* NaMgBiO4 in I-4, under 20 GPa pressure: r²SCAN+D3(BJ)-ATM+SOC calculated direct band gap 0.772 eV
* LaMo2Ga2C in P4/mmm: HSE06 calculated band gap 0.00 eV
* Co2N in Pnnm, under +3.6% shear between [001] and [100]: r²SCAN+rVV10 average DOS within approximately ±0.2 eV of the Fermi level 0.786 states/eV per atom, E(ε) − E(0) 4.293 meV atom⁻¹, τ 4.316 GPa
* Mg2LaAg in F-43m: SevenNet-l3i5 (machine-learned potential) Hill-averaged shear modulus GH 13.70 GPa, VRH-averaged elastic modulus E 37.22 GPa, c11 58.06 GPa, c12 36.79 GPa, c44 16.22 GPa, Voigt-Reuss-Hill Poisson ratio ν_VRH 0.359